Computed values

## Mo2MnS2Se4 (P3m1)
MN15-L results
remark: not the ground state
calculated energy gap: 0.00 eV

## CrFe2Al (P4/mmm)
r2SCAN results
lowest q = 0 optical phonon frequency ν_opt (minus sign if imaginary): 225.3 1/cm

## AgCN (R3m)
LDA results
remark: doubtful: it relaxed to a cell whose proportions differ from the given one's by over 8%
average volume per atom: 16.0 Å³ per atom

## lithium rhenium hydride (Li3ReH6) (Fm-3m)
SCAN+rVV10 results
magnetic moment per atom: 0.20 μB per atom